First-principles data

Compound	Space group	Theory	Remark	Bulk modulus K [GPa]
SrIrRh	Imma	MACE-MPA-0 (machine-learned potential)	-	125
HfZrAg<sub>2</sub>	P4mm	MACE-MPA-0 (machine-learned potential)	doubtful: it relaxed to a cell whose proportions differ from the given one's by over 8%	103
Ag6InSn	P-6m2	PBEsol	-	103
ScBiAs<sub>2</sub>O<sub>8</sub>	Pnc2	SevenNet-0 (machine-learned potential)	-	124